DFT results

F at the Σ7 (321)[-111] symmetric tilt grain boundary in fcc Ir, one solute atom per 0.83 nm²; r2SCAN meta-GGA (remark: not checked against measurements); free-surface segregation energy from a substitutional site in bulk Ir (negative if bound) (solute left where the cleavage finds it): -4.19 eV
F at the coincidence interface of Ir(111) with N-terminated TiN(111), one solute atom per 1.02 nm², matched at 16:13 surface cells, rotated by 13.9°, TiN strained by 0.8% and 0.8%; r2SCAN meta-GGA (remark: not checked against measurements; an idealized interface, with no sites tried inside the TiN); free-surface segregation energy from a substitutional site in bulk Ir (negative if bound) (solute on the TiN fracture surface): -5.76 eV
Ti segregant at the coincidence interface between Ir(111) and β-Si3N4(0001), one solute atom per 1.60 nm², matched at 25:3 surface cells, rotated by 30°, Si3N4 strained by 3.2% and 3.2%; r2SCAN meta-GGA (remark: not checked against measurements; an idealized interface, with no sites tried inside the Si3N4; includes a transfer of charge that parted faces wouldn't have); free-surface segregation energy from a substitutional site in bulk Ir (negative if bound) (solute on the Si3N4 fracture surface): 1.79 eV
phosphorus at the coincidence-lattice interface of iridium (111) with the tantalum-terminated (0001) face of WC-type TaN, one solute atom per 1.02 nm², matched at 16:13 surface cells, rotated by 13.9°, TaN strained by 2.7% and 2.7%; r2SCAN meta-GGA (remark: not checked against measurements; an idealized interface, with no sites tried inside the TaN; the host has moments that may be an artifact; the conductor would break within itself first); free-surface segregation energy from a substitutional site in bulk Ir (negative if bound) (solute on the Ir fracture surface): -3.56 eV
Al at the Ir(111)‖3C-SiC(111) coincidence interface, SiC being Si-terminated, one solute atom per 0.77 nm², matched at 4:3 surface cells, rotated by 30°, SiC strained by 1.9% and 1.9%; r2SCAN meta-GGA (remark: not checked against measurements; an idealized interface, with no sites tried inside the SiC; the conductor would break within itself first; includes a transfer of charge that parted faces wouldn't have); free-surface segregation energy from a substitutional site in bulk Ir (negative if bound) (solute on the SiC fracture surface): 0.41 eV
coherent Ir(111)/Ru(0001) interface doped with Cl, one solute atom per 0.77 nm², matched at 1:1 surface cells, rotated by 0°, Ru strained by 0.5% and 0.5%; r2SCAN meta-GGA (remark: not checked against measurements; an idealized interface, with no sites tried inside the Ru; the conductor would break within itself first); free-surface segregation energy from a substitutional site in bulk Ir (negative if bound) (solute on the Ru fracture surface): -7.07 eV